DFT results

Formula; Symmetry; Case; Functional; Remark; Result
low-density a-InGaZnO₄ model with ρ = 5.24 g·cm⁻³; -; "O atom (bonded to 1 In, 1 Ga and 2 Zn; 3.61 Å from the defect) at interstitial H (charge +1; as a hydroxyl; nearest metals Ga at 2.5 Å, Zn at 2.7 Å, In at 2.9 Å, Ga at 3.0 Å and In at 3.0 Å)"; r2SCAN; "such values missed their lab check; a learned potential made the glass"; "nuclear quadrupole coupling constant C_Q of ¹⁷O -3.49 MHz; η (EFG) 0.80"
amorphous InZnO_x (In/Zn = 1/5); -; "O atom (bonded to 4 Zn; 3.44 Å from the defect) at interstitial H (charge -1; as H on metal; nearest metals Zn at 1.7 Å, Zn at 1.9 Å, Zn at 2.3 Å, Zn at 2.6 Å and Zn at 3.1 Å)"; r2SCAN; "such values missed their lab check; a learned potential made the glass; usually not the lowest form at this charge"; "nuclear quadrupole coupling constant C_Q of ¹⁷O -2.02 MHz; η (EFG) 0.10"
RuAl (CsCl prototype), Σ3 (111)[1-10] symmetric tilt grain boundary, S on Al site; -; one solute atom per 0.62 nm²; r2SCAN; "not checked against measurements; the fracture surfaces are metastable"; "ΔW_sep per solute atom (Rice-Wang), solute at the most stable site of either fracture surface, negative for embrittlement -2.00 eV; ΔW_sep per unit area with the solute on its preferred fracture surface, at the most stable site -0.52 J/m²; solute segregation energy to the free surface of RuAl, substitutional bulk reference, most favourable site on either fracture surface (negative favours segregation) -2.52 eV"
Σ = 17 symmetrical [1-10] tilt boundary on the (223) plane in f.c.c. silver; -; -; PBEsol; "not checked against measurements; a lower structure may exist"; work of separation 1.74 J/m²
model structure 3 for the SiO₂-on-Si(001) system; -; "Si atom (bonded to 3 Si at 2.38 to 2.40 Å; 0.0 Å from the defect's centre; 0.6 Å into the Si from the interface) at a Si dangling bond (backed by three Si) (charge -1; 0.6 Å into the Si from the interface) in a stack"; HSE06 ΔSCF; "atoms' shifts narrowly missed their lab check; one small model of the interface; the frozen core made Si's shifts 12% too large in test molecules"; Si 2p CLS vs. the same atom with the defect absent -1.58 eV
Ba; Cmcm; axes a < c < b; PBEsol + Boltzmann transport with electron-phonon scattering; "the same calculation in r2SCAN missed its lab check on Hall coefficients for a constant mean free path; the structure isn't fully relaxed; the lattice has imaginary phonons at 295 K in one or more functionals; the phonons aren't converged"; "ordinary low-field Hall coefficient RH for B ∥ a at 295 K (negative for electrons) 5.37 ×10⁻¹⁰ m³/C; ordinary RH at 295 K (H ∥ b, low-field limit, negative if electron-like) 5.35 ×10⁻¹⁰ m³/C; low-field ordinary Hall coefficient RH at 295 K for B ∥ c 13.6 ×10⁻¹⁰ m³/C; orientation-averaged normal Hall coefficient at 295 K (low field, negative for n-type conduction) 8.12 ×10⁻¹⁰ m³/C; phonon-limited Hall mobility at 295 K from direction-averaged transport coefficients 13 cm² V⁻¹ s⁻¹"
amorphous SiO₂ (OH/Si = 1/6, modeled as Si₃₆O₇₅H₆); -; reaction Si-OH + H2O → Si-OH + H2O of one molecule with one Si-OH bond, at one 1.62 Å bond picked for a low product, with the attacked Si bonded to 4 O, and the leaving O to 1 H and 1 Si at an angle of 116° to the bond; transition-state theory on r2SCAN+rVV10; "not checked against measurements; the glass is a bond-switching model; leaves out any barrier to the bond's final parting; no tunnelling or back reaction"; log10 of the frequency factor in s⁻¹ at 900 °C, zero-point term included 13.5
pair of neutral H and Pb atoms in vacuum; -; lowest electronic state found, spin-unrestricted; scalar-relativistic Hartree-Fock; unlike r2SCAN's; number of unpaired electrons (nα − nβ) at r = 0.9 Å 3
sinoite (disilicon dinitride oxide); -; Si-site Ni (NiSi); HSE06; this method missed its lab check on levels; PL band width W(300 K) for hole capture by the -2 state 0.71 eV
aqueous oxidation of the Si-H bond of Si(OSiH3)(SiH3)(OH)-H (a cluster model of silicon with oxygen) by peracetic acid; -; 3 further explicit waters, etchant at 1 mol/L, multistep oxidation; LC-ωPBE-D3(BJ)/SMD//B3LYP-D4; this method missed its lab check; "Δ‡G at 25 °C (greatest increase from the reactants or any preceding local minimum) 110.6 kJ mol⁻¹; log10 of the reaction rate per bond in 1/s from the Eyring equation at 25 °C with 1 M etchant -6.6"
rutile TiO2 with 1 Ca for Ti and 2 Ta for Ti in 8 formula units; -; lowest arrangement found, stress-free, space group Cm, the ideal rutile cell's axes a ≤ b; PBEsol on r2SCAN+rVV10 geometries; this method missed its lab check; "clamped-ion permittivity ε∞,a 6.06; high-frequency dielectric constant along b 6.06; cc component of the high-frequency dielectric tensor ε∞ 6.75"
TiN(111) with a complete O monolayer at the would-be N positions and 1/3 ML of H bound to O; -; "C atom (in C5H14AlO; bonded to H, O and 2 C) of reacted AlMe2(OiPr) (turned into C5H14AlO (with H from the slab, on O)), coverage 1.08 per nm²"; r2SCAN ΔSCF on r2SCAN+rVV10 geometries; "not checked against measurements; an idealized termination; other products may be lower; the hole is probably overscreened in this small cell"; "core-level C 1s binding-energy shift (relative to C bonded to H, O and 2 C in gaseous AlMe2(OiPr), after adding the adsorbate-free surface's work function) -0.42 eV; final-state (screening) part of the C 1s shift (relative to C bonded to H, O and 2 C in gaseous AlMe2(OiPr), after adding the adsorbate-free surface's work function) -1.02 eV"